Computed values

We ran r2SCAN on tetragonal Al2 Re2 Si1 Zn1 in No. 99 and found that its V/N is 13.9 Å^3/atom.
When cubic Ga1 Ge1 Li1 in No. 216 is calculated with r²SCAN+rVV10, the E_f is -0.32 eV/atom.